{"formula": "orthorhombic Hf0.5Zr0.5O2 between TiN(111) electrodes with 5.6 more O per nm²", "case": "Ti atom (bonded to 2 O at 1.92 to 2.60 Å and 3 N at 2.03 to 2.04 Å; in the electrode's outer plane that the polarization points away from) in a stack", "xc": "DFT (r2SCAN)", "remark": "one small model of the interface; the oxide has a head-to-head domain wall", "net atomic charge of Ti from Bader analysis of the ground state [e]": 1.70}
{"formula": "C₂H₄/c-TaN(100), clean surface, distorted", "case": "coverage 0.65 × 10¹⁴ cm⁻², molecular state", "xc": "rev-vdW-DF2", "remark": "the thin slab distorts; the surface is metastable, as it has a lower form", "shortest interfacial C-Ta bond, adsorbate C to substrate Ta [Å]": 2.22}